Computed values

According to GGA-PBEsol, Ca3AsPO8 (R3m) (remark: doubtful: the cell and its end members may not have kept one structure) has a mixing enthalpy with respect to R-3m Ca3P2O8 and R-3m Ca3As2O8 of 12.06 meV atom⁻¹.